DFT results

ruthenium aluminide (Pm3̄m), random distribution of Zn on the Ru sublattice, 11.8 per 100 lattice sites, or 24% of the Ru sites; PBEsol; minimum Zn–Zn nearest-neighbor distance: 2.82 Å; minimum interatomic distance r_min for Zn-Ru pairs: 2.71 Å; minimum interatomic distance r_min for Zn-Al pairs: 2.51 Å; minimum Ru–Ru nearest-neighbor distance: 2.92 Å; minimum interatomic distance r_min for Ru-Al pairs: 2.44 Å; minimum Al–Al nearest-neighbor distance: 2.70 Å